{"formula": "Al(CH3)2Cl* on Al-terminated Al3Ta(110) precovered with 17.2 Al*/nm²", "case": "1.4 nm² cell", "xc": "rev-vdW-DF2", "d_min(Al_ads-Al_surf) [Å]": 2.71, "shortest Cl–Al bond length between adsorbate and surface [Å]": 2.39, "Al-C bond length of the adsorbed species [Å]": 1.97, "Al-Cl bond length of the adsorbed species [Å]": 2.34}
{"formula": "AlH2F/Ni2Al3(10-11) (Al-terminated)", "xc": "rev-vdW-DF2", "d_min(Al_ads-Al_surf) [Å]": 2.53, "shortest F–Al bond length between adsorbate and surface [Å]": 1.87, "shortest H–Al bond length between adsorbate and surface [Å]": 1.74, "Al-F bond length of the adsorbed species [Å]": 1.88, "longest Al–H bond in the adsorbed species [Å]": 1.82}
{"formula": "Al(N(CH3)2)3 adsorbed on Al-terminated RuAl(100) precovered with 2.5 (Cp) per nm²", "case": "1.61 nm² cell", "xc": "rev-vdW-DF2", "d_min(Al_ads-Al_surf) [Å]": 2.64, "shortest Al–Ru bond length between adsorbate and surface [Å]": 2.68, "shortest N–Al bond length between adsorbate and surface [Å]": 1.99, "longest Al–N bond in the adsorbed species [Å]": 1.99, "longest C–N bond in the adsorbed species [Å]": 1.48}